Calculated properties

| formula | space group | case | functional | remark | result |
|---|---|---|---|---|---|
| HfAu2 | I4/mmm | - | r²SCAN+rVV10 | - | electronic density of states near the Fermi level (within about 0.2 eV) 0.479 states/eV per atom; average Fermi velocity 3.260 10⁵ m/s |
| tetragonal CoPtSr2Si2 | P-4m2 | - | AM05 | - | electronic density of states near the Fermi level (within about 0.2 eV) 0.555 states/eV per atom |
| Zr4AuIn3 | P4/mmm | - | PBEsol | - | electronic density of states near the Fermi level (within about 0.2 eV) 0.629 states/eV per atom; VRH shear modulus G 53.83 GPa; E_Hill 139.2 GPa; elastic tensor component C11 166.6 GPa; elastic tensor component C12 73.49 GPa; elastic tensor component C13 92.35 GPa |
| cubic GaRuGe | F-43m | - | HSE06 | - | electronic density of states near the Fermi level (within about 0.2 eV) 0.465 states/eV per atom; average Fermi velocity 8.541 10⁵ m/s |
| orthorhombic ZnY2Si | Amm2 | using the Y2ZnAl cell parameters | PBEsol | - | electronic density of states near the Fermi level (within about 0.2 eV) 1.203 states/eV per atom; average Fermi velocity 2.464 10⁵ m/s; polarization-averaged intraband plasma energy 3.418 eV; orientationally averaged ρλ figure of merit 13.84 10⁻¹⁶ Ω m² |
| orthorhombic PtIrMoTa | Pmmm | - | LDA | - | electronic density of states near the Fermi level (within about 0.2 eV) 0.519 states/eV per atom; average Fermi velocity 6.268 10⁵ m/s |
| hexagonal CdSrSi | P63/mmc | using the SrZnSi cell parameters | PBEsol | - | electronic density of states near the Fermi level (within about 0.2 eV) 0.344 states/eV per atom |
| orthorhombic ordered In0.5Ga1.5AsBi | Amm2 | - | HSE06 | - | electronic density of states near the Fermi level (within about 0.2 eV) 0.015 states/eV per atom |
| ZrNbMo4 | P-3m1 | on the lattice of WNbMo4 | HSE06 | - | electronic density of states near the Fermi level (within about 0.2 eV) 0.556 states/eV per atom |
| tetragonal In3HfY2 | P4/mmm | using the Sc2HfIn3 cell parameters | HSE06 | - | electronic density of states near the Fermi level (within about 0.2 eV) 0.630 states/eV per atom |
| orthorhombic PtGe2 | Pnnm | using the PtSi2 cell parameters | LDA | - | electronic density of states near the Fermi level (within about 0.2 eV) 0.315 states/eV per atom |
| tetragonal Pd5TiP | P4/mmm | - | mBEEF | - | electronic density of states near the Fermi level (within about 0.2 eV) 0.526 states/eV per atom |
| Mg3TiRh4 | P4/mmm | - | PBEsol | - | electronic density of states near the Fermi level (within about 0.2 eV) 0.385 states/eV per atom; VRH shear modulus G 73.96 GPa; E_Hill 190.3 GPa; elastic tensor component C11 256.0 GPa; elastic tensor component C12 95.67 GPa; elastic tensor component C13 104.9 GPa |
| orthorhombic ZnCuAuRh | Pmmm | - | rMS-RPBEl | - | electronic density of states near the Fermi level (within about 0.2 eV) 0.561 states/eV per atom; average Fermi velocity 4.327 10⁵ m/s |
| orthorhombic Sn2Cu2AuAg3 | Amm2 | - | HISS | doubtful: differences from other cells or methods may come from unequal k-meshes, smearings or other settings | electronic density of states near the Fermi level (within about 0.2 eV) 0.177 states/eV per atom |
| cubic MnSi4 | Im-3m | - | PBEsol | - | electronic density of states near the Fermi level (within about 0.2 eV) 0.693 states/eV per atom; spin polarisation near the Fermi level -24.01 %; largest on-site spin moment 0.872 Bohr magnetons |
| tetragonal TaCdN2 | P4/mmm | - | HSE06 | - | electronic density of states near the Fermi level (within about 0.2 eV) 0.201 states/eV per atom; average Fermi velocity 8.190 10⁵ m/s |
| tetragonal AlZrSe | P4/nmm | - | MVS | - | electronic density of states near the Fermi level (within about 0.2 eV) 0.446 states/eV per atom |
| tetragonal Zn2Ca3Na | P4mm | using the SrCa3Zn2 cell parameters | PBEsol+U | - | electronic density of states near the Fermi level (within about 0.2 eV) 0.762 states/eV per atom |
| orthorhombic Ga2In2N3As | Pmm2 | using the In2Al2N3As cell parameters | HSE06 | - | electronic density of states near the Fermi level (within about 0.2 eV) 0.082 states/eV per atom |
| orthorhombic Sn2Si2CGe3 | Amm2 | -4.5% uniaxial deformation along [001] | v2-sregTM | doubtful: the k-mesh, or the interpolation on it, may be too coarse | electronic density of states near the Fermi level (within about 0.2 eV) 0.151 states/eV per atom |
| Mn2FeSn | F-43m | - | HSE03 | - | electronic density of states near the Fermi level (within about 0.2 eV) 0.523 states/eV per atom; spin polarisation near the Fermi level -67.30 %; largest on-site spin moment 4.265 Bohr magnetons |
| PdInSb | Fmmm | on the lattice of AgInSb | HSE06 | - | electronic density of states near the Fermi level (within about 0.2 eV) 0.425 states/eV per atom |
| hexagonal PdTiSi | P-62m | - | r²SCAN+rVV10 | - | electronic density of states near the Fermi level (within about 0.2 eV) 0.510 states/eV per atom |
| cubic La4O | Pm-3m | (110) in-plane biaxial strain of -2.4%, no out-of-plane cell relaxation | TM | - | electronic density of states near the Fermi level (within about 0.2 eV) 1.038 states/eV per atom; strain energy per atom 13.79 meV atom⁻¹; half-trace of the in-plane stress tensor (compression negative) -3.285 GPa |
| MnPb2 | I4/mcm | +4.5% shear strain between [110] and [001] | MS1 | - | electronic density of states near the Fermi level (within about 0.2 eV) 0.550 states/eV per atom; largest on-site spin moment 4.023 Bohr magnetons |
| tetragonal Al4Zr5Y | P4/mmm | - | PBEsol | doubtful: the average over energy may be far from the value at the Fermi level itself, and can even change the other way | electronic density of states near the Fermi level (within about 0.2 eV) 0.886 states/eV per atom |
| cubic Ga2Pd | Fm-3m | - | PBEsol | - | electronic density of states near the Fermi level (within about 0.2 eV) 0.372 states/eV per atom; average Fermi velocity 10.95 10⁵ m/s; VRH shear modulus G 18.62 GPa; E_Hill 52.85 GPa; elastic tensor component C11 125.9 GPa; elastic tensor component C12 100.5 GPa |
| tetragonal AlRu | I41/amd | using the RuPt cell parameters | r2SCAN | - | electronic density of states near the Fermi level (within about 0.2 eV) 1.093 states/eV per atom; average Fermi velocity 2.969 10⁵ m/s; polarization-averaged intraband plasma energy 4.377 eV; ωp (basal plane) 4.478 eV; intraband plasma frequency ωp (E ∥ c) 4.167 eV; orientationally averaged ρλ figure of merit 8.723 10⁻¹⁶ Ω m² |
| tetragonal Al3Cu4W | I4/mmm | - | PBEsol | - | electronic density of states near the Fermi level (within about 0.2 eV) 0.318 states/eV per atom; VRH shear modulus G 75.14 GPa; E_Hill 194.5 GPa; elastic tensor component C11 254.5 GPa; elastic tensor component C12 87.43 GPa; elastic tensor component C13 135.8 GPa |
| tetragonal Pd2Nb3 | I4/mmm | - | PBEsol | - | electronic density of states near the Fermi level (within about 0.2 eV) 0.744 states/eV per atom |
| tetragonal CuCaSi3 | I4mm | - | r2SCAN | - | electronic density of states near the Fermi level (within about 0.2 eV) 0.187 states/eV per atom; polarization-averaged intraband plasma energy 5.760 eV; ωp (basal plane) 6.792 eV; intraband plasma frequency ωp (E ∥ c) 2.694 eV; orientationally averaged ρλ figure of merit 17.41 10⁻¹⁶ Ω m²; ab-plane ρ × λ 13.02 10⁻¹⁶ Ω m² |